crystal, space group, case, functional, remark, result
InP, -, "(N_P–Be_In) defect complex, charge +2, Cs symmetry, local vibrational mode: the 9th highest of 9 found about its light atoms, in a phonon gap", r2SCAN, -, fraction of the mode's kinetic energy localized on the defect's Be atom 0.03; angle between ⟨110⟩ and the displacement of the defect N atom 1 deg
NbN, P-6m2, "tantalum diffusion by exchange with a vacancy, on the Nb sublattice, in a pair with one Nb vacancy", RPBE on r2SCAN geometries, not checked against measurements, binding energy of the solute–vacancy pair (positive values mean binding) 0.01 eV
amorphous indium gallium zinc oxide with an atomic ratio of In:Ga:Zn = 1:4:1, -, "O atom (bonded to 1 In, 2 Ga and 1 Zn; 3.36 Å from the defect) at interstitial H (charge -1; as H on metal; nearest metals Ga at 1.8 Å, In at 1.9 Å, Ga at 2.8 Å, Ga at 3.0 Å and Zn at 3.2 Å)", r2SCAN, "not checked against measurements; a learned potential made the glass; usually not the lowest form at this charge; without the cell's charged background, about 0.2 eV higher per unit of positive charge; with the core hole its sign may differ", "O 1s binding energy shift without final-state effects, relative to the O average in the defect-free film 0.36 eV; initial-state O 1s core-level binding energy shift relative to the same atom in the defect-free structure -0.49 eV"
reaction cyclo[CH(SiH)CHCHCHCH]* → cyclo[CH(Si)CHCHCHCH]* + H* on Mo/Si-terminated tetragonal MoSi2(110), -, -, harmonic transition-state theory on RPBE//rev-vdW-DF2, -, "base-10 logarithm of the forward reaction rate constant in s⁻¹ at 200 °C 9.3; base-10 logarithm of the forward reaction rate constant in s⁻¹ at 300 °C 10.2; base-10 logarithm of the forward reaction rate constant in s⁻¹ at 400 °C 10.8; 300 °C reverse rate constant per site at unit coverages, log10(k/s⁻¹) 9.1"
one additional H atom incorporated in an amorphous Ti47N33O20 matrix, -, "over-barrier hopping only, averaged over simulation cells", PBEsol + harmonic transition-state theory on rescaled r2SCAN geometries and vibrations, not checked against measurements; for H in metallic glasses such barriers are mostly above the measured ones; a learned potential made the glass; may be off by several orders of magnitude, log₁₀ D (D in m²/s) at 25 °C -33.2; log₁₀ D (D in m²/s) at 100 °C -27.8; log₁₀ D (D in m²/s) at 400 °C -18.1
interstitial C near the SiO2/4H-SiC interfaces on both polar faces (model 3), -, "d = 4.9 Å into a-SiO2, interface 1 (4H-SiC Si face, (0001)), 1O+1Si bonded at charge +2, 1O+2Si bonded at charge -1", r2SCAN, one site in one model; one charge is only metastable; includes a wider rearrangement of the stack; the same calculation in HSE06 missed its lab check, thermodynamic charge-state transition energy (+1/0) measured from the valence band top of 4H-SiC -0.14 eV
antipolar orthorhombic (Pbca) HfO2 with Lu on 6.25% of the cation sites and compensating vacancies on 1.56% of the O sites, -, "clamped to the polar phase's (111) plane at +2% biaxial strain, in its own lowest orientation, one quasi-random Hf30Lu2O63 cell", HSE06 on r2SCAN+rVV10 geometries, not checked against measurements, calculated E_gap (counting any defect levels) 5.29 eV
orthorhombic (Pca2_1) Hf0.5Zr0.5O2(001) ferroelectric capacitor with Ti-terminated TiN(111) electrodes at zero bias, -, "8 cation planes thick, ordered alloy, rock-salt TiN strained to fit the film, abrupt single-domain model, polarization counted from cubic fluorite, with W in place of all the outermost cations and 1 O added for each outermost cation at its top interface, polarized toward the top interface, planes counted from the interface that the polarization points away from", r2SCAN+rVV10, not checked against measurements, out-of-plane polar displacement of cations relative to anions in cation layer 8 0.05 Å
orthorhombic Sb2Se3, -, N_i center, r2SCAN+rVV10 with HSE06 band edges, a lower state may be missing, trap level E_t − E_v (3+/-) 0.37 eV; trap depth E_c − E_t (3+/-) 1.04 eV; trap level E_t − E_v (-/3-) 1.00 eV; trap depth E_c − E_t (-/3-) 0.41 eV
α-cristobalite SiO2(101) with 2.4 OSiMe3 and 2.4 OH per nm², -, "reaction O-H* + InMe3 → O-InMe2* + CH4 (first ligand exchange), 1.63 nm² cell", r2SCAN+rVV10, -, equilibrium length of the product's newly created In-O bond 2.09 Å
amorphous indium gallium zinc oxide with an atomic ratio of In:Ga:Zn = 5:1:6, -, "O atom (bonded to 2 In and 2 Zn; 3.93 Å from the defect) at an O vacancy with one H 2.6 Å away (charge -1; as H on metal; the missing O was bonded to 2 In and 2 Zn; the metals nearest to the vacant site are In at 1.6 Å, In at 1.9 Å, Zn at 2.6 Å, Zn at 2.7 Å and Zn at 2.9 Å)", r2SCAN, "not checked against measurements; a learned potential made the glass; it may ionize in a larger cell; metals trap two of the electrons, and in HSE06 such forms are almost never as stable as charge +1; without the cell's charged background, about 0.2 eV higher per unit of positive charge; with the core hole its sign may differ", "O 1s binding energy shift without final-state effects, relative to the O average in the defect-free film -0.20 eV; initial-state O 1s core-level binding energy shift relative to the same atom in the defect-free structure -0.08 eV"
NH3 adsorbed on Ru(10-15) precovered with 1.8 (EtCp) per nm², -, 1.69 nm² cell, r2SCAN+rVV10//rev-vdW-DF2, the same calculation in rev-vdW-DF2 missed its lab check on clean surfaces; the clean surface's cell may differ in width, adsorption energy penalty vs. the clean surface (positive = weaker binding) 0.39 eV